{"formula": "tetragonal Ti3FeAs2", "sg": "P-4m2", "xc": "r2SCAN", "bulk modulus B0 [GPa]": 145}
{"formula": "LaAuOS", "sg": "Cmme", "xc": "r2SCAN", "bulk modulus B0 [GPa]": 83}
{"formula": "rhombohedral LaYMg2Ag4", "sg": "R-3m", "xc": "r2SCAN", "bulk modulus B0 [GPa]": 60}
{"formula": "hexagonal SrNi6Ge4", "sg": "P-6m2", "xc": "r2SCAN", "bulk modulus B0 [GPa]": 144}
{"formula": "Ba5YS6", "sg": "C2/m", "xc": "r2SCAN+rVV10", "bulk modulus B0 [GPa]": 53}
{"formula": "tetragonal SrCaLa2Ir", "sg": "P4/mmm", "xc": "r2SCAN", "bulk modulus B0 [GPa]": 39}
{"formula": "orthorhombic Ti", "sg": "Cmcm", "experiment": "Ti (α (hcp), P63/mmc): bulk modulus 105.1 GPa", "xc": "r2SCAN", "bulk modulus B0 [GPa]": 101}
{"formula": "Pb2GdAl3O8", "sg": "Pn-3m", "xc": "r2SCAN", "bulk modulus B0 [GPa]": 108}
{"formula": "La3Au4In4", "sg": "Immm", "xc": "r2SCAN", "bulk modulus B0 [GPa]": 81}
{"formula": "tetragonal MgHf3Ru4", "sg": "P4/mmm", "xc": "r2SCAN", "bulk modulus B0 [GPa]": 178}
{"formula": "hexagonal ScAuSi", "sg": "P-6m2", "xc": "r2SCAN", "bulk modulus B0 [GPa]": 125}
{"formula": "triclinic CaAsSe3", "sg": "P1", "xc": "r2SCAN+rVV10", "bulk modulus B0 [GPa]": 26}
{"formula": "orthorhombic HfNb2C3", "sg": "Immm", "xc": "r2SCAN", "bulk modulus B0 [GPa]": 291}
{"formula": "rhombohedral Sc2BiTe", "sg": "R3m", "xc": "r2SCAN+rVV10", "bulk modulus B0 [GPa]": 65}
{"formula": "Ta3Se4", "sg": "P63/m", "xc": "r2SCAN", "bulk modulus B0 [GPa]": 84}
{"formula": "K2Hg2(SO3)Cl4", "sg": "P21/m", "xc": "r2SCAN", "bulk modulus B0 [GPa]": 22}
{"formula": "Cu2ZrTeSeS", "sg": "C2/m", "xc": "r2SCAN", "bulk modulus B0 [GPa]": 41}
{"formula": "rhombohedral Sc3Hf4TiN8", "sg": "R-3m", "xc": "r2SCAN", "bulk modulus B0 [GPa]": 249}
{"formula": "triclinic Pb3Fe2F12", "sg": "P-1", "xc": "r2SCAN+U", "bulk modulus B0 [GPa]": 42}
{"formula": "orthorhombic NaCdVO4", "sg": "Cmcm", "xc": "r2SCAN", "bulk modulus B0 [GPa]": 91}
{"formula": "rhombohedral Ni2FeTi3(PO4)6", "sg": "R3", "xc": "r2SCAN+U", "bulk modulus B0 [GPa]": 139}
{"formula": "tetragonal Sr2CaInO", "sg": "P4/mmm", "xc": "r2SCAN+rVV10", "bulk modulus B0 [GPa]": 47}
{"formula": "rhombohedral Sc8C3NS4", "sg": "R-3m", "xc": "r2SCAN", "bulk modulus B0 [GPa]": 137}
{"formula": "monoclinic Sr7NbSi2N9", "sg": "P2_1/m", "xc": "r2SCAN", "bulk modulus B0 [GPa]": 92}
{"formula": "tetragonal ordered Mg0.5Zn0.5Ag3", "sg": "P4/mmm", "xc": "r2SCAN", "bulk modulus B0 [GPa]": 96}
{"formula": "tetragonal La3AuGa2", "sg": "P4/mmm", "xc": "r2SCAN", "bulk modulus B0 [GPa]": 59}
{"formula": "CuAuZn4", "sg": "C2/m", "xc": "r2SCAN", "bulk modulus B0 [GPa]": 122}
{"formula": "orthorhombic Sr3Se2S", "sg": "Immm", "xc": "r2SCAN+rVV10", "bulk modulus B0 [GPa]": 49}
{"formula": "Na7Co2O6", "sg": "Cc", "xc": "r2SCAN+U", "bulk modulus B0 [GPa]": 50}
{"formula": "monoclinic Sc2FeSi2", "sg": "C2/m", "xc": "r2SCAN", "bulk modulus B0 [GPa]": 110}
{"formula": "tetragonal CrFe2Pt", "sg": "P4/mmm", "xc": "r2SCAN", "bulk modulus B0 [GPa]": 176}
{"formula": "tetragonal Ba2MgAgAu", "sg": "P4/nmm", "xc": "r2SCAN", "bulk modulus B0 [GPa]": 25}